{"formula": "La₅IrSn₂", "sg": "No. 55", "xc": "r2SCAN meta-GGA", "reflectivity (450 nm) [%]": 42, "reflectivity (550 nm) [%]": 45, "reflectivity (633 nm) [%]": 48, "reflectivity (650 nm) [%]": 48}
{"formula": "ScZr₃Zn₄", "sg": "No. 123", "xc": "r2SCAN meta-GGA", "imaginary part of the interband dielectric function at 3 eV": 17, "imaginary part of the interband dielectric function at 5 eV": 6.1}
{"formula": "FrHS₃", "sg": "No. 4", "xc": "r2SCAN+rVV10", "electron mass 9° off the ab-plane normal [m0]": 0.96, "effective electron mass in the b direction [m0]": 1.4, "me* at 9° from a [m0]": 1.4}
{"formula": "Y₂IrSi₃", "sg": "No. 69", "xc": "r2SCAN meta-GGA", "real permittivity ε′ at 633 nm": 8.0, "imaginary part of the dielectric function at 633 nm": 17}
{"formula": "Sc₂Fe₃Ga₄", "sg": "No. 69", "xc": "r2SCAN meta-GGA", "Sc-3d N(EF) per eV per Sc atom": 0.64, "Fe-3d N(EF) per eV per Fe atom": 0.59, "Ga-4s N(EF) per eV per Ga atom": 0.050, "Ga-4p N(EF) per eV per Ga atom": 0.29}
{"formula": "MgIr₆Ga₅", "sg": "No. 65", "xc": "r2SCAN meta-GGA", "single-crystal elastic constant C44 [GPa]": 104, "single-crystal elastic constant C55 [GPa]": 104, "single-crystal elastic constant C66 [GPa]": 101}
{"formula": "V₅S₈", "sg": "No. 12", "xc": "r2SCAN meta-GGA", "me* [m0]": 7.20}
{"formula": "IrPdIn₂", "sg": "No. 123", "case": "193Ir Mössbauer parameters", "xc": "r2SCAN meta-GGA", "isomeric shift of iridium referred to Ir metal [mm/s]": -1.43}
{"formula": "Hf4Ti2C3Sb3", "sg": "C2/c", "xc": "r2SCAN meta-GGA", "shortest Ti–C distance [angstrom]": 2.21, "shortest Hf–C distance [angstrom]": 2.27, "shortest Ti–Sb distance [angstrom]": 2.94}
{"formula": "Pd₃CuAs", "sg": "No. 11", "xc": "r2SCAN meta-GGA", "principal component of the electric field gradient at the copper site [×10²¹ V/m²]": 3.09, "Cu quadrupolar asymmetry parameter ηQ": 0.26, "Cu quadrupolar coupling constant CQ (absolute value) [MHz]": 16.4, "Cu NQR frequency ν_NQR (highest line) [MHz]": 8.30, "principal component of the electric field gradient at the arsenic site [×10²¹ V/m²]": 7.58, "As quadrupolar asymmetry parameter ηQ": 0.54}
{"formula": "TlBiW₂O₈", "sg": "No. 15", "xc": "r2SCAN meta-GGA", "average QTAIM charge of Tl [e]": 0.86, "average QTAIM charge of Bi [e]": 2.14, "average QTAIM charge of W [e]": 3.07, "average QTAIM charge of O [e]": -1.14}
{"formula": "BaZnSn", "sg": "No. 129", "xc": "r2SCAN meta-GGA", "remark": "metallic, and in good metals electrons carry most of the heat", "bulk-to-shear modulus ratio": 1.58, "longitudinal speed of sound [km s⁻¹]": 3.29, "transverse wave speed cT [km s⁻¹]": 1.93, "average sound velocity [km s⁻¹]": 2.14, "Debye characteristic temperature [K]": 203, "theoretical minimum κL [W m-1 K-1]": 0.41}
{"formula": "BaAl₂", "sg": "No. 191", "xc": "r2SCAN meta-GGA", "closest Al–Al contact distance [angstrom]": 2.64, "shortest Ba–Al distance [angstrom]": 3.72}
{"formula": "CsMnGa₂(PO₄)₃·2H₂O", "sg": "No. 15", "xc": "r2SCAN+U shifted to the HSE06 gap", "long-wavelength refractive index": 1.62, "high-frequency relative permittivity": 2.61, "n(589 nm)": 1.63, "optical anisotropy Δn in the long-wavelength limit": 0.030, "birefringence (λ = 589 nm)": 0.030, "Abbe number (νd)": 72}
{"formula": "TiV3O8", "sg": "Cc", "xc": "r2SCAN+U", "me* [m0]": 3.00}
{"formula": "RhPd₂Sb₄", "sg": "No. 12", "xc": "r2SCAN meta-GGA", "real permittivity ε′ at 633 nm": -5.2, "imaginary part of the dielectric function at 633 nm": 21}
{"formula": "CaMgO₂", "sg": "No. 62", "xc": "r2SCAN meta-GGA", "single-crystal elastic constant C11 [GPa]": 294, "single-crystal elastic constant C12 [GPa]": 53.6, "single-crystal elastic constant C13 [GPa]": 42.3, "single-crystal elastic constant C22 [GPa]": 239, "single-crystal elastic constant C23 [GPa]": 67.1, "single-crystal elastic constant C33 [GPa]": 285}
{"formula": "BiZnF₅", "sg": "No. 14", "xc": "r2SCAN meta-GGA", "Zn quadrupolar coupling constant CQ (absolute value) [MHz]": 13.1, "Zn NQR frequency ν_NQR (highest line) [MHz]": 3.77}
{"formula": "Pb₂(SeO₄)F₂", "sg": "No. 15", "xc": "r2SCAN shifted to the HSE06 gap", "E_onset (direct absorption, α = 1/μm) [eV]": 5.14, "calculated blueshift of the absorption onset from the bandgap [eV]": 0.48, "E_onset (direct absorption, α = 10/μm) [eV]": 5.54, "α_dir(589 nm) [per μm]": 0.00, "ideal solar cell efficiency for a 0.5 μm thick absorber with direct absorption only [%]": 0.0}
{"formula": "TiVO₄", "sg": "No. 8", "xc": "GW (G₀W₀@r2SCAN)", "calculated direct gap Eg^dir [eV]": 1.32, "calculated band gap including spin-orbit coupling [eV]": 1.08, "VBM splitting between the two spin channels [eV]": 2.42, "absolute energy difference between the majority- and minority-spin CBMs [eV]": 0.20, "quasiparticle renormalization factor Z at the VBM": 0.65, "Z_CBM": 0.67}
{"formula": "Rb₃NpF₆", "sg": "No. 14", "xc": "r2SCAN+U", "magnetic moment [μB per atom]": 0.4}
{"formula": "Mn(SO₄)(OH)·2H₂O", "sg": "No. 14", "xc": "r2SCAN+U+rVV10", "energy separation between the spin-up and spin-down valence band maxima [eV]": 0.87, "CBM offset between the two spin channels [eV]": 2.31}
{"formula": "PdSe₂", "sg": "No. 12", "xc": "r2SCAN meta-GGA", "resistivity–mean free path product along the worst axis [×10⁻¹⁶ Ω m²]": 32.5}
{"formula": "KAgCoCl5", "sg": "C2/c", "xc": "r2SCAN+U+rVV10", "me* [m0]": 1.60}
{"formula": "Sc₄PtAu₂Zn", "sg": "No. 166", "xc": "r2SCAN meta-GGA", "shortest Sc–Au distance [angstrom]": 2.80, "shortest Sc–Pt distance [angstrom]": 2.80, "shortest Sc–Zn distance [angstrom]": 2.94}
{"formula": "BaAuSbTe₃", "sg": "No. 11", "xc": "r2SCAN+rVV10", "V/N [A^3/atom]": 33}
{"formula": "Sr₂CoTcO₆", "sg": "No. 2", "xc": "HSE06 hybrid DFT", "largest sphere-integrated Co moment magnitude [μB]": 2.64, "largest sphere-integrated Tc moment magnitude [μB]": 0.53, "largest sphere-integrated O moment magnitude [μB]": 0.10}
{"formula": "ScRuIn", "sg": "No. 63", "xc": "r2SCAN meta-GGA", "V/N [A^3/atom]": 19}
{"formula": "La₆As₂TeS₃", "sg": "No. 12", "xc": "r2SCAN+rVV10", "single-crystal elastic constant C46 [GPa]": -12.1}
{"formula": "Ba₂Sr₆Pt", "sg": "No. 225", "xc": "r2SCAN meta-GGA", "average QTAIM atomic volume of Ba [Å^3]": 53.6, "average QTAIM atomic volume of Sr [Å^3]": 50.8, "average QTAIM atomic volume of Pt [Å^3]": 60.9}
{"formula": "CsCuSe4", "sg": "P212121", "xc": "r2SCAN+rVV10", "closest Se–Se contact distance [angstrom]": 2.37, "shortest Cu–Se distance [angstrom]": 2.38, "shortest Cs–Se distance [angstrom]": 3.59}
{"formula": "HgInBF₄", "sg": "No. 12", "xc": "r2SCAN+rVV10", "shortest B–F distance [angstrom]": 1.40, "shortest In–F distance [angstrom]": 2.61, "closest Hg–Hg contact distance [angstrom]": 3.02}